crystal; symmetry; case; measured; method; remark; result
Ac2NiMnO6; R-3; -; -; r²SCAN+U; -; net magnetization 0.50 Bohr magnetons per atom
F2 Ga3 H4 K6 Mn1 O12; P1, triclinic; -; -; DFT (r2SCAN); -; "density ρ 2.96 g/cm3; formation energy ΔE_cp relative to the most competing phases 46 meV atom⁻¹; cohesive energy E_c 4.05 eV per atom"
Al2 Si1; Pmma, orthorhombic; no spin; -; DFT (r2SCAN); -; "density ρ 2.60 g/cm3; cohesive energy E_c 3.89 eV per atom; N(E_F) 0.276 per eV per atom"
Ca3 Pd2 Zn9; Immm, orthorhombic; -; -; DFT (r2SCAN); -; net magnetization 0.00 Bohr magnetons per atom
Ge2 W3; P21/m, monoclinic; -; -; the learned potential PET-MAD, at its own relaxed structure and not DFT's; -; "MLIP-relaxed volume 18.77 Å^3/atom; MLIP formation energy (MLIP-relaxed structures) 0.095 eV per atom; ML-potential decomposition energy (negative if stable, all structures relaxed with the same potential) 95 meV atom⁻¹"
Ti6Cr6Ge3SiSb2; P21/m; -; -; DFT (r2SCAN); -; ΔH_f -0.37 eV per atom
Ir6 Nb1 Ta1; P4/mmm, tetragonal; -; -; DFT (r2SCAN); -; bulk modulus B 346 GPa
O4 Si1 Tl4; I41/a, tetragonal; -; -; DFT (r2SCAN); -; net magnetization 0.00 Bohr magnetons per atom
La2 O5 Zr1; P21/c, monoclinic; -; -; DFT (r2SCAN); -; "density ρ 6.55 g/cm3; formation energy ΔE_cp relative to the most competing phases 17 meV atom⁻¹; cohesive energy E_c 7.22 eV per atom"
Bi1 Ir1 Se5 Y1; P21/m, monoclinic; -; -; r²SCAN+rVV10; -; V/N 25.6 Å^3/atom
Er1 Mn2; P63/mmc, hexagonal; -; saturation moment per atom 2.62 μB (hexagonal Laves C14, extrapolated value, magnetization); DFT (r2SCAN); 4f moments left out; net magnetization 0.00 Bohr magnetons per atom
C1 Mn3 V1; P4/mmm, tetragonal; -; -; DFT (r2SCAN); -; V/N 12.3 Å^3/atom
Al2 Ba1 O5 Pd1; C2, monoclinic; -; -; DFT (r2SCAN); -; ΔH_f -2.64 eV per atom
Mg1 Ni3 S4; R-3m, rhombohedral; -; -; DFT (r2SCAN); -; "density ρ 4.56 g/cm3; formation energy ΔE_cp relative to the most competing phases 45 meV atom⁻¹; cohesive energy E_c 4.17 eV per atom"
Au1 Bi4 Ni1 Sn2; P21/m, monoclinic; -; -; r²SCAN+rVV10; -; V/N 26.6 Å^3/atom
Cr1 Cu1 Li1 Mg1 O4; P2/m, monoclinic; -; -; r²SCAN+U; -; "largest site-resolved magnetic moment 2.45 μB; J_s 0.00 T; ferromagnetic stabilization energy relative to the lowest competing magnetic order -28 meV per magnetic atom"
K2 Se3 Sn2 (1 0 0); P213, cubic; -; -; r²SCAN+rVV10; -; surface energy γ 0.35 J/m^2
O6 Os2 Ru1; P42/mnm, tetragonal; -; -; DFT (r2SCAN); -; "min. plasma freq. over all directions 2.78 eV; free-carrier plasma frequency along the direction where it is highest 3.03 eV; root-mean-square Fermi speed ⟨v_F²⟩^(1/2) 3.05 10⁵ m/s; bulk resistivity times mean free path, ρ_0λ 18.3 10⁻¹⁶ Ω m²; resistivity × electron MFP, best axis 17.2 10⁻¹⁶ Ω m²; worst-axis ρλ product 21.1 10⁻¹⁶ Ω m²"
Au1 Ca4 Sb3; P212121, orthorhombic; -; -; DFT (r2SCAN); -; "density ρ 5.21 g/cm3; formation energy ΔE_cp relative to the most competing phases 46 meV atom⁻¹; cohesive energy E_c 3.50 eV per atom"
Bi2 Ir1 Te6 V1; P21, monoclinic; -; -; r²SCAN+rVV10; the magnetic order is undecided; net magnetization 0.30 Bohr magnetons per atom
C3 N5 Sc1; P-6, hexagonal; -; -; r²SCAN+rVV10; -; ΔH_f -0.32 eV per atom
H3 Mo2 Re2 (1 0 0); Pbam, orthorhombic; -; -; DFT (r2SCAN); -; surface energy γ 2.38 J/m^2
Ga1 O2 Y1; P31m, trigonal; -; -; DFT (r2SCAN); -; V/N 14.7 Å^3/atom
Rh1 Ta1 Zn1; P4/mmm, tetragonal; -; -; DFT (r2SCAN); -; V/N 15.1 Å^3/atom
In1 Sc1 Se4 Zn1; P21/c, monoclinic; -; -; r²SCAN+rVV10; -; V/N 25.8 Å^3/atom
Be2 Mg1 P2; P-3m1, trigonal; -; -; SCAN; -; net magnetization 0.00 Bohr magnetons per atom
B2 Be19 C9; P63mc, hexagonal; -; -; r²SCAN, Reuss's bound at 300 K; -; bulk modulus (Reuss bound) at 300 K calculated with r²SCAN 194.4 GPa
Be1 Sb2 Si2; R-3m, rhombohedral; -; -; r²SCAN+rVV10; -; net magnetization 0.00 Bohr magnetons per atom
ZnNi3O4; Pm-3m; -; -; r²SCAN+U; -; "density ρ 6.83 g/cm3; formation energy ΔE_cp relative to the most competing phases 28 meV atom⁻¹"
TiCr2In; I4/mmm; -; -; DFT (r2SCAN); -; ΔH_f -0.12 eV per atom
B2 Ba1 O6 Si1; R-3, rhombohedral; -; -; a learned potential, on a structure that the potential relaxed and DFT didn't; -; "volume of the MLFF-optimized structure without DFT optimization 10.86 Å^3/atom; ΔE_f with both energy and relaxation from an ML potential instead of DFT -3.017 eV per atom; MLP-predicted formation energy with respect to competing phases for a structure relaxed by the MLP only, without DFT 108 meV atom⁻¹"
Cu1 Ir1 Zn3 (3 1 1); Cmmm, orthorhombic; -; -; DFT (r2SCAN); -; surface energy γ 1.33 J/m^2